Calculated properties

| Crystal | Symmetry | Case | Method | Remark | Result |
|---|---|---|---|---|---|
| ZnCdAu2 | P4/mmm, tetragonal | input structure: Cmmm, No. 65 | vdW-DF3-opt2 | doubtful: it includes the strain energy of another functional's geometry | energy relative to the P4/mmm phase 46.43 meV per atom |
| Pb4Sn2S3Se3 | Cm | - | MS-PBEl | - | electron effective mass 0.14 mₑ |
| HgCs4P2 | R-3m, rhombohedral | - | PET-OMAD-S (machine-learned potential) | - | bulk modulus 15 GPa |
| GaIn2As3 | C2/m, monoclinic | (001)-plane biaxial strain: +2% | DFT (r2SCAN) | - | DOS near EF (about ±0.4 eV) 0.323 states/eV per atom; strain energy per atom 7.922 meV per atom; average in-plane stress (σxx + σyy)/2 (tensile > 0) 2.684 GPa |
| AlScGa4Y2N8 | Amm2, orthorhombic | - | DFT (PBEsol) | - | median ħω of optical transitions 5.787 eV |
| Ni4Zr2HfAs4 | Pm, monoclinic | using the HfZr2Pd4As4 cell parameters | hybrid DFT (HSE06) | - | calculated electronic band gap 0.0 eV |
| FeCoAs | P4/nmm, tetragonal | - | DFT (PBEsol) | - | transverse elastic wave velocity in the polycrystal 2.916 km s⁻¹; Debye temperature from elastic wave velocities 425.0 K |
| Fe3TiHfSb2 | Cm, monoclinic | Cm site ordering | HLE16 | - | calculated electronic band gap 0.4 eV |
| AlGa3Zn2O8 | R-3m, rhombohedral | - | DFT (r2SCAN) | - | electron effective mass 0.28 mₑ |
| GaAlBe2Si2P6 | P1, triclinic | - | DFT (r2SCAN) | doubtful | electron effective mass 0.34 mₑ |
| Nb2CaS6 | C2/m, monoclinic | - | DFT (PBEsol) | - | ΔHf -1.1 eV atom⁻¹ |
| CuV3 | Cmmm, orthorhombic | - | DFT (r2SCAN) | - | DOS near EF (about ±0.2 eV) 0.875 states/eV per atom; mean Fermi velocity ⟨vF⟩ 3.367 10⁵ m/s; VRH shear modulus G 60.40 GPa; aggregate Young's modulus Y (VRH) 163.4 GPa; νH 0.353; longitudinal wave speed cL in a polycrystal 6.140 km s⁻¹ |